| compound | case | method | remark | site-projected s spin magnetisation (PAW sphere) [electrons] | p-orbital spin population in the atom's PAW sphere [electrons] | d component of the site-projected spin magnetisation (PAW sphere) [electrons] |
|---|---|---|---|---|---|---|
| InGaZnO4 in the amorphous state | Zn atom (neighbours O at 1.86 and 1.92 Å; nearest metal Ga at 2.70 Å; 1.83 Å from the defect) with the most spin in its sphere at an O vacancy (charge +1; the missing O was bonded to 1 Ga and 2 Zn; nearest metals Zn at 1.8 Å, Ga at 1.8 Å, Zn at 2.3 Å, Zn at 2.6 Å and Zn at 3.2 Å) | HSE06 on r2SCAN geometries | a learned potential made the glass; it may ionize in a larger cell; this form is never the stable one in HSE06 | 0.077 | 0.058 | 0.010 |